First-principles data

When Pb<sub>2</sub>MnTeO<sub>6</sub> (space group Fm-3m) is calculated with SCAN (remark: not the ground state), the net magnetic moment μ is 0.50 μB per atom.
We ran DFT (LDA) on TiVS2Te2 (space group P-6m2) and found that its net magnetic moment μ is 0.11 μB per atom.
When Mn<sub>7</sub>Al<sub>2</sub> (space group P-3m1) is calculated with DFT-HSE06, the net magnetic moment μ is 3.22 μB per atom.
When MoAgNi<sub>2</sub> (space group I-4m2) (fixed MoRuNi<sub>2</sub> cell) is calculated with DFT-r2SCAN, the net magnetic moment μ is 0.00 μB per atom.